Simulation summary

At the rev-vdW-DF2 level, a (201)-oriented surface of PdAl (space group P213) (outer planes as cut: Al/Pd/Pd/Pd at depths of 0.0/0.2/0.4/0.8 Å) (remark: not checked against measurements) shows an E_surf (at mid-range chemical potentials) of 2.06 J/m², an E_surf (Al-poor limit) of 1.92 J/m² and an E_surf (Al-rich limit) of 2.19 J/m².

According to rev-vdW-DF2, Br2 on the 0.25 ML fcc-O (2×2) precovered Ir(111) surface (coverage 0.98 per nm², reacted: split into 2 × Br (on Ir), 1 Br-Br bond opened) (remark: not checked against measurements; other products may be lower) has an E_ads for reactive adsorption from the gas phase (negative if exothermic) of -2.86 eV.

According to r2SCAN meta-GGA, an H atom (neighbours Zn at 1.63 Å (which has 3 O), Ga at 1.78 Å (5 O); nearest O at 2.55 and 2.57 Å) at interstitial H (charge -1; as H on metal; nearest metals Zn at 1.6 Å, Ga at 1.8 Å, In at 3.0 Å, Zn at 3.5 Å and In at 3.5 Å) in amorphous 2:1:2 indium-gallium-zinc oxide (remark: such values missed their lab check, which had only other elements; a learned potential made the glass; usually not the lowest form at this charge; includes a lasting rearrangement of the glass) has a NQCC C_Q for ²H of 0.073 MHz and an electric-field-gradient (EFG) asymmetry η of 0.22.

According to r2SCAN+rVV10//rev-vdW-DF2, cyclo[CH2CH2CH2CH2CH2CH2] adsorbed on Al-terminated γ-TiAl(110) (remark: the same calculation in rev-vdW-DF2 missed its lab check on binding energies; the slab's lower magnetic state isn't used) has a harmonic-oscillator adsorption free energy at 10 Pa, 200 °C of 0.72 eV, a harmonic-oscillator adsorption free energy at 10 Pa, 300 °C of 0.93 eV and a harmonic-oscillator adsorption free energy at 10 Pa, 400 °C of 1.14 eV.

At the r2SCAN meta-GGA level, interstitial hydrogen near the interface of SiO2 with Si0.75Ge0.25(110) pseudomorphically strained to Si (8.5 Å into the Si0.75Ge0.25 from interface 2, bonded to 2 Si at charge +1, bonded to 1 Si at charge -1) (remark: one site in one model; a metastable level in HSE06; the same calculation in HSE06 missed its lab check) shows a (+1/0) charge transition level above the VBM of Si0.75Ge0.25 of 0.46 eV and a (0/-1) charge transition level above the VBM of Si0.75Ge0.25 of 0.08 eV.

At the r2SCAN-D4//ωB97X-D3(BJ) level, the reaction AlH2F(g) + e⁻ → AlHF(g) + H⁻(g) (remark: not checked against measurements) shows a 0 K thermochemical threshold energy of 2.72 eV.

According to HSE06 on r2SCAN geometries, an O atom (bonded to 1 In and 2 Ga; 3.76 Å from the defect) at interstitial H (charge +1; as a hydroxyl; nearest metals Ga at 2.4 Å, Ga at 2.5 Å, In at 2.7 Å, Ga at 2.8 Å and Ga at 3.0 Å) in amorphous ternary oxide containing indium and gallium in a mole ratio of 1 to 5 (remark: such values missed their lab check; a learned potential made the glass) has a ¹⁷O quadrupolar coupling constant C_Q of 4.19 MHz.

According to HSE06 hybrid DFT, a vacant As site in GaAs (charge +2, spin 1/2, about C3v symmetry, nucleus: Ga with 3 As at 2.41 to 2.42 Å, with the most spin, mean of 3 alike) (remark: this charge is never the stable one; the isotropic part lacks core polarization) has a gallium-69 hyperfine parameter along the principal axis of weakest coupling of 71.7 MHz, an intermediate-magnitude principal value of the ⁶⁹Ga hyperfine tensor of 72.0 MHz and a ⁶⁹Ga principal hyperfine coupling constant (largest in magnitude) of 167 MHz.

At the HSE06 on r2SCAN geometries level, a Ga atom (bonded to 4 O; 3.58 Å from the defect) at an O vacancy holding one H (charge +1; as H on metal; the missing O was bonded to 4 Ga; nearest metals Ga at 1.8 Å, Ga at 2.1 Å, Ga at 2.2 Å, Ga at 2.3 Å and Ga at 3.4 Å) in a-Ga2O3 (remark: such values missed their lab check; a learned potential made the glass) shows a ⁷¹Ga quadrupole coupling constant (C_Q) of -20.3 MHz.

At the harmonic transition-state theory on optB88-vdW//rev-vdW-DF2 level, the surface reaction Si2H6(ads) + I(ads) → SiH3SiH2(ads) + HI(ads) on Si-terminated HfSi(210) (lattice parameters b < c < a) (remark: the same calculation in rev-vdW-DF2 missed its lab check on barriers) shows a log10 of the forward rate coefficient in s⁻¹ per surface site at 200 °C, for unit coverages of the reactants of -1.1, a log10 of the forward rate coefficient in s⁻¹ per surface site at 300 °C, for unit coverages of the reactants of 1.5, a log10 of the forward rate coefficient in s⁻¹ per surface site at 400 °C, for unit coverages of the reactants of 3.4 and a log10(k_rev/s⁻¹) at 300 °C, per site at unit coverages of 9.6.

According to ωB97X-D3(BJ), gaseous GaMe(OSiH3)⁻ (singlet, anion of: methyl(siloxo)gallium) has an energy of zero-point vibrations of 1.703 eV.

At the r2SCAN+rVV10 level, W(CO)6 adsorption on fluorinated monoclinic HfO2(001), bridging F coverage 7.6 nm⁻² (coverage 0.95 per nm², intact) (remark: not checked against measurements; one of several forms of this termination; the surface is metastable, as it has a lower form) shows an adsorption energy, negative when adsorption is favourable of -1.01 eV.

At the LAK on r2SCAN geometries level, SiGe (space group F-43m) doped with Al to 1.5×10²¹ cm⁻³ (6.25% substitution of Ge) (ordered alloy, periodic array of neutral dopants, at the undoped r2SCAN lattice, no spin-orbit coupling) (remark: not checked against measurements) shows a free holes per dopant of 1.

At the rev-vdW-DF2 level, the reaction MoH2(EtCp)* → MoH(EtCp)* + H* on Mo(110) shows a length of the breaking Mo-H bond in the transition state of 2.56 Å, an imaginary frequency of the transition state (magnitude, rigid slab) of 341 cm⁻¹, a net atomic Bader charges summed over the adsorbate in the transition state of -0.62 e and a zero-point energy correction to the forward activation energy of -0.05 eV.

At the DFT-LDA level, La-substituted polar orthorhombic Hf0.5Zr0.5O2 with La on 6.25% of cation sites and 1.56% of the O sites vacant to compensate it ((001) film at -3% biaxial strain, one quasi-random Hf15Zr15La2O63 cell, lowest unconstrained path found for polarization reversal in 32 formula units) (remark: not checked against measurements; the path passes a structure below both polar states) shows a barrier height for polarization switching of 24.1 meV per formula unit.

At the r2SCAN meta-GGA level, an extra Mo atom in amorphous Al2O3 (charge 0, mean over cells' lowest sites) (remark: this method missed its lab check; a learned potential made the glass) shows a NN distance around Mo of 2.08 Å.

According to HSE06 on r2SCAN geometries, an In atom (bonded to 6 O; to 5 O without the defect; 3.75 Å from the defect) at interstitial H (charge -1; as H on metal; nearest metals In at 1.8 Å, Ga at 1.9 Å, Ga at 3.2 Å, In at 3.3 Å and Ga at 3.7 Å) in amorphous ternary oxide containing indium and gallium in a mole ratio of 1 to 2 (remark: such values missed their lab check, which had only other elements; a learned potential made the glass; usually not the lowest form at this charge) has a ¹¹⁵In quadrupole coupling C_Q (eQV_zz/h) of 346 MHz.

According to harmonic transition-state theory on rev-vdW-DF2, CHC(O)O(ads) → CHCO(ads) + O(ads) on the Cu(111) surface (remark: this method missed its lab check on barriers) has a decadic logarithm of the forward rate coefficient in s⁻¹ at 200 °C of 9.0, a decadic logarithm of the forward rate coefficient in s⁻¹ at 300 °C of 9.7, a decadic logarithm of the forward rate coefficient in s⁻¹ at 400 °C of 10.2 and a log10(k_rev/s⁻¹) at 300 °C, per site at unit coverages of 9.1.

At the optB88-vdW//rev-vdW-DF2 level, the reaction Ru(acac)2(CO)2* → Ru(acac)(CO)2* + acac* on Al-terminated RuAl(100) (acac: acetylacetonate) (remark: this method puts whole depositions too far uphill) shows a reaction energy relative to isolated adsorbed species, without coadsorbate interactions of -2.09 eV.

At the rev-vdW-DF2 level, MoOCl4 adsorbed on bare W(110) (coverage 0.88 per nm², reacted: split into MoCl2 (on W), O (on W) and 2 × Cl (on W), 1 Mo-O and 2 Mo-Cl bonds opened) shows a shortest interfacial Mo-W bond, adsorbate Mo to substrate W of 2.45 Å.

According to transition-state theory on r2SCAN+rVV10, the etch step (*Si)2SiCl2 + HCl(g) → (*Si)SiCl3 + *SiH (HCl breaking the Si-Si back bond; once the site has reacted with 1 HCl) on Si(111):Cl with one Cl per top Si (1.15 nm² cell) (remark: this method missed its lab check on barriers; includes the strain of a crowded layer) has a log10 of the rate of passing over the activation barrier in s⁻¹ per available site, gas reactant at 1 Torr, 25 °C of -39.8, a log10 of the rate of passing over the activation barrier in s⁻¹ per available site, gas reactant at 1 Torr, 250 °C of -21.4, a log10 of the rate of passing over the activation barrier in s⁻¹ per available site, gas reactant at 1 Torr, 600 °C of -11.5, a log10 k (k in s⁻¹) at 25 °C, starting from the adsorbed state of -33.5 and a log10 k (k in s⁻¹) at 250 °C, starting from the adsorbed state of -14.3.

According to r2SCAN with semicore states, an O atom (bonded to 3 In and 1 Ga at 2.05 to 2.30 Å) in amorphous In-Ga-Zn oxide (In:Ga:Zn = 4:1:1) (defect-free, quenched sample 4) (remark: such values missed their lab check; a learned potential made the glass) has a ¹⁷O quadrupolar coupling constant C_Q of 2.33 MHz.

According to HSE06 on r2SCAN geometries, an O atom (bonded to 2 Ga and 1 Zn; 3.05 Å from the defect) at interstitial H (charge -1; as H on metal; nearest metals Zn at 1.6 Å, Zn at 1.8 Å, Zn at 2.6 Å, Ga at 2.9 Å and Zn at 3.2 Å) in amorphous ternary oxide containing gallium and zinc in a mole ratio of 1 to 5 (remark: such values missed their lab check; a learned potential made the glass; usually not the lowest form at this charge) has a ¹⁷O quadrupolar coupling constant C_Q of 5.54 MHz.

At the DFT-LDA level, tetragonal P42/nmc Hf0.5Zr0.5O2 with Bi substituting 18.8% of the cation sites and charge-compensating vacancies on 4.69% of the O sites (stress-free, one quasi-random Hf13Zr13Bi6O61 cell) (remark: not checked against measurements; the tetragonal cell is distorted, and is tetragonal only on average) shows an average high-frequency dielectric constant ε_∞ of 5.71.

At the a collision-limit estimate on r2SCAN-D4//PBE0-D3(BJ) level, the gas-phase reaction Ga(iBu)Cl2 → GaCl2 + iBu (remark: not checked against measurements) shows an upper-bound log10 k(p→∞) at 200 °C, with k in s⁻¹ of -10.8, an upper-bound log10 k(p→∞) at 300 °C, with k in s⁻¹ of -5.4 and an upper-bound log10 k(p→∞) at 400 °C, with k in s⁻¹ of -1.6.

According to r2SCAN-D4//ωB97X-D3(BJ), the gas-phase dissociative ionization e⁻ + Hf(NMe2)2(OEt) → Hf(NMe2)2⁺ + OEt + 2 e⁻ (remark: not checked against measurements; a structure keeps a stray imaginary mode) has a 0 K thermochemical threshold energy of 10.56 eV.

At the r2SCAN meta-GGA level, an ordered substitutional alloy with C occupying 1/8 of the P sites in InP (space group F-43m) (neutral In8P7C cell of symmetry F-43m, in tension along [111], other stresses relaxed) shows a deformation energy ΔE at 15% strain in tension of 154.5 meV per atom, a deformation energy ΔE at 16.2% strain in tension of 176.3 meV per atom and a deformation energy ΔE at 17.5% strain in tension of 196.9 meV per atom.

At the r2SCAN meta-GGA level, a Mg_Cu substitutional defect at the Σ5 (310)[001] symmetric tilt GB in CuAl2 (θ) (most stable site, one solute atom per 0.91 nm²) shows a distance between the magnesium solute and its closest copper neighbor of 2.42 Å, a distance between the magnesium solute and its closest aluminum neighbor of 2.71 Å, a Bader charge on the Mg solute atom of 1.53 e and a Voronoi volume of the Mg solute of 15.1 Å^3.

According to r2SCAN + transition-state theory with r2SCAN vibrations, a native Hf interstitial in Hf2Si (space group I4/mcm) (remark: this method missed its lab check on diffusion in compounds; a lower path may exist) has a log10(D_defect,c / cm² s⁻¹) at 300 °C of -7.8.

According to HSE06 on r2SCAN+rVV10 geometries, bilayer ZrSe2 stacked AbC AcB with one layer rotated in plane by 180° (at -4% biaxial strain, sites lettered from the bottom, anions in capitals) (remark: not checked against measurements) has a ΔV (electrostatic potential averaged over atomic sites, top layer − bottom layer) of 69.4 mV.

At the ωB97M-V//ωB97X-D3(BJ) level, the gas-phase ion-pair formation e⁻ + GaF3(thf) → GaF3⁻ + THF⁺ + e⁻ (thf: tetrahydrofuran) (remark: not checked against measurements) shows a 0 K thermochemical threshold energy of 8.80 eV.

At the HSE06 hybrid DFT level, Cr on Hf's site in HfZrO4 (space group P21) (an ordered alloy) (remark: this method missed its lab check on levels) shows an emission FWHM at 300 K for electron capture in charge state 0 of 0.78 eV.